Calculated properties

1. Mn3Al5 in I4/mmm, (112) surface: DFT-r2SCAN specific surface energy 1.52 J/m^2
2. Hf3S4 in Amm2: DFT-r2SCAN V/N 19.2 Å³ per atom
3. antifluorite Be$_{2}$B (111): DFT-r2SCAN work function φ 4.07 eV
4. MgTeS$_{3}$ in P6$_{3}$, hexagonal: r²SCAN+rVV10 crystallographic density D$_{x}$ 3.42 g cm⁻³, E$_{hull}$ (compound itself excluded from the hull) 94 meV atom⁻¹, cohesive energy E$_{c}$ 3.30 eV per atom
5. Ti4GaN2 in Cmcm, (131) surface: DFT-r2SCAN specific surface energy 2.13 J/m^2
6. SrLu$_{3}$AlSiO$_{9}$ in P2$_{1}$/c, monoclinic: DFT-HSE06 theoretical E$_{g}$ 5.86 eV
7. Sc2Zr2GeO6(BO3)2 in C2: DFT-r2SCAN theoretical E$_{g}$ 3.95 eV
8. Ni$_{2}$RhIr$_{2}$ in C2/m, monoclinic: r²SCAN, from the optical spectrum Drude plasma frequency 4.13 eV